{"formula": "BaLaAgO4", "sg": "I4mm", "xc": "WC", "volume [Å^3/atom]": 15.3}
{"formula": "BaSr3Zn4In4", "sg": "#6", "xc": "PET-OMat-S (machine-learned potential)", "volume [Å^3/atom]": 28.1}